First-principles data

1. WTa3 (P4/mmm): RPA@r2SCAN mixing energy relative to W and Ta in the Im-3m structure -26.18 meV per atom